DFT results

DFT-r2SCAN predicts that an O atom (neighbours Zn at 1.86 Å (which has 3 O), In at 2.19 Å (5 O), In at 2.28 Å (5 O), In at 2.47 Å (6 O); 3.86 Å from the defect) at an O vacancy (charge 0; the missing O was bonded to 3 In and 1 Ga; nearest metals In at 1.5 Å, In at 1.9 Å, Ga at 2.4 Å, In at 2.8 Å and Zn at 3.2 Å) in amorphous oxide with a metal composition of In:Ga:Zn = 2:1:1 (remark: such values missed their lab check; a learned potential made the glass; includes a lasting rearrangement of the glass) has a ¹⁷O quadrupolar coupling constant C_Q of -1.90 MHz and an electric-field-gradient (EFG) asymmetry η of 0.77.
HSE06 on r²SCAN geometries predicts that an O atom (bonded to 1 In, 2 Ga and 1 Zn; 2.71 Å from the defect) at interstitial H (charge +1; as a hydroxyl; nearest metals Ga at 2.4 Å, Zn at 2.4 Å, Ga at 2.6 Å, In at 2.9 Å and Ga at 3.1 Å) in amorphous oxide with a metal composition of In:Ga:Zn = 1:3:6 (remark: such values missed their lab check; a learned potential made the glass) has a ¹⁷O quadrupolar coupling constant C_Q of 2.51 MHz.
LAK on r²SCAN geometries gives an O atom (bonded to 1 Ga and 2 Zn; 1.67 Å from the defect) at interstitial H (charge -1; as a hydroxyl; nearest metals Zn at 2.4 Å, In at 2.6 Å, Zn at 2.6 Å, In at 2.7 Å and Zn at 2.9 Å) in amorphous oxide with a metal composition of In:Ga:Zn = 5:1:3 (remark: such values missed their lab check; a learned potential made the glass; it may ionize in a larger cell; metals trap two of the electrons, and in HSE06 such forms are almost never as stable as charge +1; includes a lasting rearrangement of the glass) a ¹⁷O quadrupolar coupling constant C_Q of 3.67 MHz.
r²SCAN with semicore states predicts that an O atom (bonded to 1 In and 2 Ga at 1.84 to 2.14 Å) in InGaZnO4 in the amorphous phase (pristine, quenched model 7) (remark: such values missed their lab check; a learned potential made the glass) has a ¹⁷O quadrupolar coupling constant C_Q of 3.85 MHz.
HSE06 on r²SCAN geometries gives an O atom (bonded to 1 In and 2 Ga at 1.83 to 2.21 Å) in amorphous oxide with a metal composition of In:Ga:Zn = 1:1:2 (pristine, quenched model 1) (remark: such values missed their lab check; a learned potential made the glass) a ¹⁷O quadrupolar coupling constant C_Q of 6.00 MHz.
DFT-r2SCAN gives an O atom (bonded to 2 Ga; 3.73 Å from the defect) at an O vacancy holding one H (charge +1; as H on metal; the missing O was bonded to 2 In, 1 Ga and 1 Zn; nearest metals Ga at 1.9 Å, Zn at 2.5 Å, In at 2.7 Å, In at 3.1 Å and In at 3.6 Å) in amorphous oxide with a metal composition of In:Ga:Zn = 3:2:1 (remark: such values missed their lab check; a learned potential made the glass) a ¹⁷O quadrupolar coupling constant C_Q of 5.49 MHz and an electric-field-gradient (EFG) asymmetry η of 0.11.
DFT-r2SCAN predicts that an O atom (bonded to 3 In; 2.54 Å from the defect) at interstitial H (charge +1; as a hydroxyl; nearest metals In at 2.6 Å, In at 2.7 Å, In at 2.8 Å, Ga at 2.9 Å and In at 3.5 Å) in amorphous oxide of In and Ga in the atomic ratio 3:1 (remark: such values missed their lab check; a learned potential made the glass) has a ¹⁷O quadrupolar coupling constant C_Q of 5.55 MHz and an electric-field-gradient (EFG) asymmetry η of 0.16.
HSE06 on r²SCAN geometries predicts that an O atom (bonded to 3 In and 1 Ga; 3.60 Å from the defect) at interstitial H (charge +1; as a hydroxyl; nearest metals In at 2.6 Å, In at 2.7 Å, In at 2.7 Å, In at 3.0 Å and Ga at 3.0 Å) in amorphous oxide of In and Ga in the atomic ratio 1:1 (remark: such values missed their lab check; a learned potential made the glass; includes a lasting rearrangement of the glass) has a ¹⁷O quadrupolar coupling constant C_Q of -3.39 MHz.
r²SCAN with semicore states predicts that an O atom (bonded to 3 In and 1 Ga at 1.89 to 2.32 Å) in amorphous oxide with a metal composition of In:Ga:Zn = 2:2:1 (pristine, quenched model 7) (remark: such values missed their lab check; a learned potential made the glass) has a ¹⁷O quadrupolar coupling constant C_Q of -2.90 MHz.
HSE06 on r²SCAN geometries gives an O atom (bonded to 1 In and 3 Zn; to 1 In and 2 Zn without the defect; 3.33 Å from the defect) at interstitial H (charge -1; as a hydroxyl; nearest metals Zn at 2.5 Å, Ga at 2.6 Å, Zn at 2.6 Å, Zn at 2.6 Å and In at 2.7 Å) in amorphous In-Ga-Zn oxide (In:Ga:Zn = 3:1:2) (remark: such values missed their lab check; a learned potential made the glass; it may ionize in a larger cell; metals trap two of the electrons, and in HSE06 such forms are almost never as stable as charge +1; includes a lasting rearrangement of the glass; the sign means little, as η is near 1) a ¹⁷O quadrupolar coupling constant C_Q of -2.03 MHz.
LAK on r²SCAN geometries gives an O atom (bonded to 2 Ga and 1 Zn; 3.34 Å from the defect) at an O vacancy holding one H (charge -1; as H on metal; the missing O was bonded to 3 In and 1 Ga; nearest metals Ga at 2.3 Å, In at 2.3 Å, In at 2.4 Å, In at 2.5 Å and Zn at 3.1 Å) in amorphous oxide with a metal composition of In:Ga:Zn = 1:2:1 (remark: such values missed their lab check; a learned potential made the glass; it may ionize in a larger cell; metals trap two of the electrons, and in HSE06 such forms are almost never as stable as charge +1; includes a lasting rearrangement of the glass) a ¹⁷O quadrupolar coupling constant C_Q of 4.98 MHz.
DFT-r2SCAN predicts that an O atom (bonded to 2 In and 2 Zn at 2.00 to 2.21 Å) in amorphous In-Ga-Zn oxide (In:Ga:Zn = 5:1:6) (defect-free, quenched sample 3) (remark: such values missed their lab check; a learned potential made the glass) has a ¹⁷O quadrupolar coupling constant C_Q of 3.27 MHz and an electric-field-gradient (EFG) asymmetry η of 0.41.
r²SCAN with semicore states predicts that an O atom (bonded to 4 In at 2.12 to 2.52 Å) in amorphous oxide of In and Zn in the atomic ratio 5:1 (pristine, quenched model 1) (remark: such values missed their lab check; a learned potential made the glass) has a ¹⁷O quadrupolar coupling constant C_Q of -1.98 MHz.
HSE06 on r²SCAN geometries gives an O atom (bonded to 1 Ga and 2 Zn at 1.83 to 1.95 Å) in amorphous oxide of Ga and Zn in the atomic ratio 2:1 (pristine, quenched model 2) (remark: such values missed their lab check; a learned potential made the glass) a ¹⁷O quadrupolar coupling constant C_Q of 5.69 MHz.
LAK on r²SCAN geometries gives an O atom (bonded to 3 In and 1 Ga; 3.11 Å from the defect) at an O vacancy holding two H (charge 0; as two H on metals; the missing O was bonded to 4 In; nearest metals In at 2.1 Å, In at 2.2 Å, In at 2.6 Å, In at 2.6 Å and In at 3.5 Å) in amorphous oxide of In and Ga in the atomic ratio 2:1 (remark: such values missed their lab check; a learned potential made the glass; the sign means little, as η is near 1) a ¹⁷O quadrupolar coupling constant C_Q of -2.41 MHz.
LAK on r²SCAN geometries predicts that an O atom (bonded to 2 In and 1 Ga at 1.80 to 2.18 Å) in amorphous In-Ga-Zn oxide (In:Ga:Zn = 2:3:1) (defect-free, quenched sample 1) (remark: such values missed their lab check; a learned potential made the glass) has a ¹⁷O quadrupolar coupling constant C_Q of 3.85 MHz.
HSE06 on r²SCAN geometries predicts that an O atom (bonded to 2 In, 1 Ga and 1 Zn; 2.66 Å from the defect) at an O vacancy (charge 0; the missing O was bonded to 2 In, 1 Ga and 1 Zn; nearest metals Ga at 1.3 Å, In at 2.0 Å, In at 2.4 Å, Zn at 2.5 Å and In at 3.5 Å) in amorphous oxide with a metal composition of In:Ga:Zn = 4:1:1 (remark: such values missed their lab check; a learned potential made the glass) has a ¹⁷O quadrupolar coupling constant C_Q of -4.66 MHz.
DFT-r2SCAN gives an O atom (bonded to 2 In and 1 Zn; 2.68 Å from the defect) at an O vacancy holding one H (charge +1; as H on metal; the missing O was bonded to 3 In and 1 Zn; nearest metals Zn at 2.2 Å, In at 2.2 Å, In at 2.3 Å, In at 2.3 Å and Zn at 3.4 Å) in amorphous oxide of In and Zn in the atomic ratio 2:1 (remark: such values missed their lab check; a learned potential made the glass) a ¹⁷O quadrupolar coupling constant C_Q of 4.09 MHz and an electric-field-gradient (EFG) asymmetry η of 0.46.
HSE06 on r²SCAN geometries predicts that an O atom (bonded to 1 In and 3 Zn; to 1 In and 2 Zn without the defect; 2.52 Å from the defect) at interstitial H (charge -1; as H on metal; nearest metals Zn at 1.7 Å, Zn at 1.7 Å, Zn at 2.6 Å, In at 3.0 Å and Zn at 3.1 Å) in amorphous oxide of In and Zn in the atomic ratio 1:3 (remark: such values missed their lab check; a learned potential made the glass; usually not the lowest form at this charge; includes a lasting rearrangement of the glass) has a ¹⁷O quadrupolar coupling constant C_Q of -4.28 MHz.
DFT-r2SCAN predicts that an O atom (bonded to 3 Ga; 3.72 Å from the defect) at an O vacancy holding one H (charge -1; as H on metal; the missing O was bonded to 1 In and 2 Ga; nearest metals Ga at 1.7 Å, In at 1.8 Å, Ga at 2.3 Å, Ga at 3.2 Å and Ga at 3.3 Å) in amorphous oxide with a metal composition of In:Ga:Zn = 1:4:1 (remark: such values missed their lab check; a learned potential made the glass; metals trap two of the electrons, and in HSE06 such forms are almost never as stable as charge +1) has a ¹⁷O quadrupolar coupling constant C_Q of 6.52 MHz and an electric-field-gradient (EFG) asymmetry η of 0.22.
HSE06 on r²SCAN geometries gives an O atom (bonded to 1 In and 2 Ga; 2.92 Å from the defect) at an O vacancy holding one H (charge +1; as H on metal; the missing O was bonded to 1 In, 1 Ga and 1 Zn; nearest metals Ga at 1.8 Å, Zn at 1.9 Å, In at 2.2 Å, In at 3.5 Å and Ga at 3.5 Å) in amorphous oxide with a metal composition of In:Ga:Zn = 2:1:2 (remark: such values missed their lab check; a learned potential made the glass) a ¹⁷O quadrupolar coupling constant C_Q of -3.28 MHz.
LAK on r²SCAN geometries predicts that an O atom (bonded to 1 Ga and 3 Zn; 2.67 Å from the defect) at an O vacancy holding two H (charge +2; as one H on metal and a hydroxyl; the missing O was bonded to 4 Zn; nearest metals Zn at 2.1 Å, Zn at 2.2 Å, Zn at 2.3 Å, Zn at 2.8 Å and Zn at 3.7 Å) in amorphous oxide of Ga and Zn in the atomic ratio 1:5 (remark: such values missed their lab check; a learned potential made the glass) has a ¹⁷O quadrupolar coupling constant C_Q of 2.38 MHz.
DFT-r2SCAN gives an O atom (bonded to 3 Ga and 1 Zn; 3.53 Å from the defect) at interstitial H (charge -1; as a hydroxyl; nearest metals Zn at 2.6 Å, Ga at 2.6 Å, Ga at 2.7 Å, In at 3.3 Å and In at 3.3 Å) in amorphous In-Ga-Zn oxide (In:Ga:Zn = 1:3:2) (remark: such values missed their lab check; a learned potential made the glass; metals trap two of the electrons, and in HSE06 such forms are almost never as stable as charge +1) a ¹⁷O quadrupolar coupling constant C_Q of -2.02 MHz and an electric-field-gradient (EFG) asymmetry η of 0.72.
DFT-r2SCAN gives an O atom (bonded to 1 In, 1 Ga and 2 Zn; 2.67 Å from the defect) at interstitial H (charge +1; as a hydroxyl; nearest metals Zn at 2.3 Å, Zn at 2.4 Å, Zn at 2.4 Å, In at 2.5 Å and Zn at 2.6 Å) in amorphous oxide with a metal composition of In:Ga:Zn = 1:1:4 (remark: such values missed their lab check; a learned potential made the glass; includes a lasting rearrangement of the glass) a ¹⁷O quadrupolar coupling constant C_Q of 1.62 MHz and an electric-field-gradient (EFG) asymmetry η of 0.68.